With HSE06@PBE, we obtain for a sheet of HgCl2 a computed band gap Eg of 3.82 eV.